{"formula": "Cr4Si3", "sg": "C2/m, No. 12", "xc": "r2SCAN", "density ρ [g/cm^3]": 4.74, "formation energy with respect to competing phases [meV per atom]": 236, "atomisation energy per atom [eV atom⁻¹]": 3.98, "density of states at the Fermi energy [per eV per atom]": 0.41}